Computed values

| formula | case | theory | remark | Bader charge on Ga [e] | total Bader charge on the ligands [e] | outward movement of the Ga atom [angstrom] | shortest bond distance from the Ga atom to the surface [angstrom] | no. of Ga-surface bonds left |
|---|---|---|---|---|---|---|---|---|
| GaF3(01-12) plus one GaF3 unit | added Ga atom (originally bonded to 6 F) carrying 1 PMe3, simulation cell with a 2.01 nm² cross-section parallel to the surface | r2SCAN+rVV10 | a state may be metastable | 1.77 | 0.62 | 0.71 | 1.83 | 2 |